Calculated properties

1. S substituting for Si in plane 4 (site 1, 4 Si neighbors) at the a-Ti0.50Si0.50/Si interface, wide sample 9: a tunnelling model on r2SCAN (VASP, relaxed) log₁₀ of contact resistivity ρ_c in Ω-cm² -9.41
2. P for Ge in plane 1 (site 5, with 4 Ti and 2 Ge as neighbours) at a contact of amorphous Ti0.50(Si,Ge)0.50 on Si0.5Ge0.5, wide sample 9: a tunnelling model on r2SCAN (VASP, relaxed) log₁₀ of contact resistivity ρ_c in Ω-cm² -8.89
3. In for Si in plane 3 (site 1, with 4 Si as neighbours) at a contact of amorphous Ti0.33Si0.67 on Si, sample 4: a tunnelling model on r2SCAN (VASP, relaxed) log₁₀ of contact resistivity ρ_c in Ω-cm² -9.34
4. B-doped a-Ti0.33(Si,Ge)0.67/Si0.5Ge0.5 contact sample 4 (dopant on Si site 1, plane 5, coordination: 1 Ge + 3 Si): a tunnelling model on r2SCAN (VASP, relaxed, k points: 6) log₁₀ of contact resistivity ρ_c in Ω-cm² -9.44
5. B dopant occupying Si site 4 in plane 2 of an amorphous Ti0.50Si0.50 contact to Si (1 Ti and 4 Si nearest neighbors, sample 15): a tunnelling model on r2SCAN (our DFT code, on VASP's structure) log₁₀ of contact resistivity ρ_c in Ω-cm² -9.20
6. Ga-doped a-Ti0.50(Si,Ge)0.50/Si0.5Ge0.5 contact sample 3 (dopant on Si site 1, plane 3, coordination: 2 Ge + 2 Si): a tunnelling model on r2SCAN (VASP, relaxed) log₁₀ of contact resistivity ρ_c in Ω-cm² -9.21
7. As-doped a-Ti0.50Si0.50/Si contact (sample 9, dopant on Si site 4 in plane 4, with 4 Si neighbors): a tunnelling model on r2SCAN (VASP, relaxed) log₁₀ of contact resistivity ρ_c in Ω-cm² -9.50